DFT results

formula & system & theory & remark & O 1s binding energy shift without final-state effects, relative to the O average in the defect-free film [eV] & O 1s binding energy shift without final-state effects, relative to the same atom in the absence of the defect [eV] \\
\hline
amorphous indium gallium zinc oxide with an atomic ratio of In:Ga:Zn = 1:2:1 & O atom (neighbours Ga at 1.86 Å (which has 3 O), Ga at 1.89 Å (5 O), Zn at 1.93 Å (4 O); 2.48 Å from the defect) at an O vacancy (charge 0; the missing O was bonded to 2 Ga and 1 Zn; nearest metals Ga at 1.5 Å, Ga at 1.6 Å, Zn at 2.1 Å, Zn at 3.4 Å and Ga at 3.5 Å) & DFT-r2SCAN & not checked against measurements; a learned potential made the glass; with the core hole its sign may differ & -0.07 & 0.39 \\